{"compound": "TaSbO5", "space_group": "P2/m", "system": "+1.6% biaxial strain in the (001) plane", "method": "DFT-r2SCAN", "remark": "doubtful: it includes the strain energy of another functional's geometry", "E(ε) − E(0) [meV/atom]": 17.23}
{"compound": "ordered LiTa0.5Nb0.5O3", "space_group": "C2, monoclinic", "system": "biaxially strained by +2% in the (100) plane", "method": "SevenNet-0 (machine-learned potential)", "E(ε) − E(0) [meV/atom]": 3.555, "mean in-plane normal stress in the tension-positive convention [GPa]": 2.219}
{"compound": "ordered W0.75Mo0.25Se2", "space_group": "Imm2, orthorhombic", "system": "biaxially strained by +1.6% in the (010) plane", "method": "MACE-MPA-0+D3(BJ) (machine-learned potential)", "E(ε) − E(0) [meV/atom]": 7.123, "mean in-plane normal stress in the tension-positive convention [GPa]": 3.376}
{"compound": "PbSnGeTe4", "system": "ultrathin sheet, in-plane strain: +1.6%, biaxial", "method": "PET-OMat-S (machine-learned potential)", "E(ε) − E(0) [meV/atom]": 2.189, "average in-plane stress σ2D (+ tensile, − compressive) [N/m]": 0.902}
{"compound": "Ga5AlAs6", "space_group": "P3m1, trigonal", "system": "biaxially strained by +2.4% in the (0001) plane", "method": "PET-OMAD-S (machine-learned potential)", "E(ε) − E(0) [meV/atom]": 11.30, "mean in-plane normal stress in the tension-positive convention [GPa]": 3.183}
{"compound": "ordered Hg0.5Zn0.5Se", "space_group": "P3m1, trigonal", "system": "biaxially strained by -0.5% in the (0001) plane", "method": "Stillinger-Weber (force field)", "E(ε) − E(0) [meV/atom]": 0.452, "mean in-plane normal stress in the tension-positive convention [GPa]": -0.571}
{"compound": "GeSi11", "space_group": "Cm", "system": "-2.4% biaxial strain in the (001) plane", "method": "DFT-PBEsol", "E(ε) − E(0) [meV/atom]": 13.86, "mean in-plane normal stress in the tension-positive convention [GPa]": -4.659}
{"compound": "Nb3Ir", "space_group": "Pm-3n, cubic", "system": "biaxially strained by -2.4% in the (001) plane", "method": "DFT-PBEsol", "E(ε) − E(0) [meV/atom]": 33.88, "mean in-plane normal stress in the tension-positive convention [GPa]": -13.51}